* ordered Sn0.0625Ge0.0625Si0.875 in No. 160: optB86b-vdW theoretical gap between the highest occupied and lowest unoccupied levels 0.000 eV